DFT results

Formula & System & Functional & Remark & Result \\
\hline
fluorinated (-111)-oriented slab of monoclinic HfO2 with 18.3 × 10¹⁴ fluorine atoms per cm² & ligand transfer F* + BCl3 → Cl* + BFCl2, which hands Cl to a top Hf atom (originally bonded to 5 F and 3 O), surface unit cell of 1.31 nm² & r²SCAN+rVV10 & not checked against measurements; the starting site has a lower form; the surface is metastable, as it has a lower form & adsorption energy before reaction (negative if bound) -0.44 eV; reaction energy (from the separated reactants to the separated products, in the surface's lowest form found) -0.18 eV \\
amorphous TiO2 with 4.1 OH per nm² & MoCl5 adsorbed on a full inhibitor layer of butanethiol (bound by BuSH + OH* → C4H9S* + H2O; 2.7 per nm²), less one molecule per cell,, 1.46 nm² cell & transition-state theory on optB88-vdW//r²SCAN+rVV10 & not checked against measurements; one patch of a glass that a learned potential made; with estimated vibrations & Arrhenius activation energy of molecular desorption (400 °C) 1.73 eV; log10 of the rate constant of molecular desorption in s⁻¹ (250 °C) 1.9; log10 of the rate constant of molecular desorption in s⁻¹ (400 °C) 5.6; log10 of the rate constant of molecular desorption in s⁻¹ (550 °C) 8.0 \\
amorphous InGaZnO_x (In/Ga/Zn molar ratio 1/2/1) & O atom (bonded to 2 Ga and 1 Zn; 3.73 Å from the defect) at an O vacancy (charge +2; the missing O was bonded to 2 Ga and 1 Zn; nearest metals Zn at 2.2 Å, Ga at 2.3 Å, Ga at 2.6 Å, Zn at 3.3 Å and Zn at 3.5 Å) & r2SCAN & such values missed their lab check; a learned potential made the glass & quadrupole coupling C_Q of ¹⁷O 6.02 MHz; field-gradient asymmetry η 0.71 \\
unpassivated (010)-oriented NiSi (Pnma axes, with b the smallest lattice constant) & reaction HfCl4 → HfCl3* + Cl* (with further changes of bonds), 1.13 nm² surface unit cell & optB88-vdW//r²SCAN+rVV10 & not checked against measurements; other bonds change too; the product is barely a minimum; the slab has a lower form & reaction energy (from the separated reactants to the adsorbed products) -1.27 eV \\
tetragonal P42/nmc phase of Hf0.5Zr0.5O2 with Al (6.25% of cation sites) and Si (3.12% of cation sites), charge-balanced by vacancies on 1.56% of the O sublattice & fully relaxed, single Zr15Hf14Al2SiO63 SQS & LDA & the same calculation in r2SCAN+rVV10 missed its lab check; the polar phase is strongly distorted; the tetragonal cell is distorted, and is tetragonal only on average & energy relative to the polar Pca21 phase -33.4 meV per formula unit \\
amorphous In-Ga oxide (In:Ga = 2:1) & In atom (neighbours O at 2.15, 2.16, 2.19, 2.20 and 2.32 Å; nearest metal In at 3.09 Å; 2.14 Å from the defect) with the most spin in its sphere at an O vacancy (charge +1; the missing O was bonded to 4 In; nearest metals In at 2.1 Å, In at 2.2 Å, In at 2.3 Å, In at 2.7 Å and Ga at 3.6 Å) & r2SCAN & a learned potential made the glass; this form is never the stable one in HSE06 & net s spin on the atom (in its PAW sphere) 0.064 electrons; net p spin on the atom (in its PAW sphere) 0.057 electrons; net d spin on the atom (in its PAW sphere) 0.011 electrons \\
silicon (Si) & Ag(i) defect, defect charge +1, conc. 1E20 cm-3, temp. 300 K, relaxation-time approx., w/o free-carrier scattering & PBEsol (partly with r²SCAN force constants) + T-matrix and Boltzmann transport & the same calculation in r2SCAN missed its lab check on dopants that give free carriers & phonon frequency (below which 50% of the heat is carried) 1.7 THz; phonon mean free path (below which 50% of the heat is carried) 220 nm \\
low-density amorphous InGaZnO4 (5.53 g/cm³) & In atom (with a share of the trapped electrons; neighbours O at 2.14, 2.14, 2.31 and 2.58 Å; H at 2.31 Å; nearest metal Zn at 2.60 Å; 2.27 Å from the defect) at an O vacancy holding one H (charge -1; as H on metal; the missing O was bonded to 1 In and 2 Ga; nearest metals Ga at 1.6 Å, In at 2.3 Å, Ga at 2.6 Å, Zn at 3.5 Å and Ga at 3.5 Å) & r2SCAN & a learned potential made the glass; metals trap two of the electrons, and in HSE06 such forms are almost never as stable as charge +1; includes a lasting rearrangement of the glass & gain of s electrons in the atom's sphere (relative to the same atom without the defect) 0.19 \\